Simulation summary

## amorphous InGaZnO4, Zn atom (bonded to 4 O; to 5 O without the defect; 3.72 Å from the defect) at an O vacancy (charge +2; the missing O was bonded to 2 In, 1 Ga and 1 Zn; nearest metals Ga at 2.1 Å, In at 2.4 Å, Zn at 2.6 Å, In at 2.8 Å and Zn at 3.2 Å)
r²SCAN results
remark: not checked against measurements; a learned potential made the glass; includes a lasting rearrangement of the glass; without the cell's charged background, about 0.2 eV higher per unit of positive charge; with the core hole its sign may differ
Zn 1s XPS binding energy shift (initial-state approximation) referenced to the mean of all Zn sites in the defect-free film: -0.03 eV
Zn 1s binding energy shift in the initial-state approximation, relative to the same atom without the defect: 0.14 eV